Computed values

Crystal	Symmetry	Method	Remark	Lowest zone-center optical phonon frequency (negative if imaginary) [1/cm]
tetragonal TaMoCo₅Ru	No. 123	GGA-PBEsol	-	128.1
orthorhombic V₃Hf₄Ga	No. 47	rVV10	doubtful	36.17